DFT results

BaPtAl3 (space group I4mm, #107) by DFT-r2SCAN => DOS within ~0.2 eV of E_F 0.481 states/eV per atom
SiGe (space group R-3m, #166), +3% equibiaxial strain in (11-20) by DFT-r2SCAN => cell volume per atom 22 Å3/atom